{"compound": "Ba2InSn6", "space_group": "P-3m1, #164", "method": "DFT-r2SCAN", "nearest neighbours (Sn–Sn) [Å]": 3.04, "nearest neighbours (In–Sn) [Å]": 3.15, "nearest neighbours (Ba–Sn) [Å]": 3.65}
{"compound": "HfZn2Ga2", "space_group": "Cmcm, #63", "method": "DFT-r2SCAN", "nearest neighbours (Zn–Zn) [Å]": 2.59, "nearest neighbours (Zn–Ga) [Å]": 2.73, "nearest neighbours (Ga–Ga) [Å]": 2.75, "nearest neighbours (Hf–Ga) [Å]": 2.76}
{"compound": "K2Pd3Ag", "space_group": "R-3m", "method": "DFT-r2SCAN", "nearest neighbours (Pd–Pd) [Å]": 2.79, "nearest neighbours (Pd–Ag) [Å]": 2.82, "nearest neighbours (K–Ag) [Å]": 3.27}
{"compound": "LiZnP3O9", "space_group": "P2_12_12_1, #19", "method": "DFT-r2SCAN", "nearest neighbours (P–O) [Å]": 1.48, "nearest neighbours (Li–O) [Å]": 2.02, "nearest neighbours (Zn–O) [Å]": 2.06}
{"compound": "CaSn", "space_group": "Cmcm, #63", "method": "DFT-r2SCAN", "nearest neighbours (Sn–Sn) [Å]": 2.91, "nearest neighbours (Ca–Sn) [Å]": 3.25}
{"compound": "Ba3WO5I2", "space_group": "Cmcm, #63", "method": "DFT-r2SCAN", "nearest neighbours (W–O) [Å]": 1.72, "nearest neighbours (Ba–O) [Å]": 2.64, "nearest neighbours (Ba–I) [Å]": 3.48, "nearest neighbours (O–I) [Å]": 3.50}
{"compound": "Rb3LaSb2Te6", "space_group": "C2/m", "method": "r²SCAN+rVV10", "nearest neighbours (Sb–Te) [Å]": 3.10, "nearest neighbours (La–Te) [Å]": 3.23, "nearest neighbours (Rb–Te) [Å]": 3.58}
{"compound": "Sc6AgAl3", "space_group": "P2_1/m, #11", "method": "DFT-r2SCAN", "nearest neighbours (Sc–Ag) [Å]": 2.80, "nearest neighbours (Sc–Al) [Å]": 2.87, "nearest neighbours (Sc–Sc) [Å]": 3.03}
{"compound": "Sc8CoAl3", "space_group": "P6_3mc, #186", "method": "DFT-r2SCAN", "nearest neighbours (Sc–Co) [Å]": 2.53, "nearest neighbours (Sc–Al) [Å]": 2.82}
{"compound": "Nb10Si3B3", "space_group": "Fmm2, #42", "method": "DFT-r2SCAN", "nearest neighbours (B–B) [Å]": 2.03, "nearest neighbours (Si–B) [Å]": 2.18, "nearest neighbours (Nb–B) [Å]": 2.43, "nearest neighbours (Nb–Si) [Å]": 2.53}
{"compound": "Sr5Pd2Ga", "space_group": "I4/mcm, #140", "method": "DFT-r2SCAN", "nearest neighbours (Pd–Pd) [Å]": 2.78, "nearest neighbours (Sr–Pd) [Å]": 3.23, "nearest neighbours (Sr–Ga) [Å]": 3.50}
{"compound": "Au2AlSn", "space_group": "R-3m", "method": "DFT-r2SCAN", "nearest neighbours (Au–Al) [Å]": 2.63, "nearest neighbours (Au–Sn) [Å]": 2.99}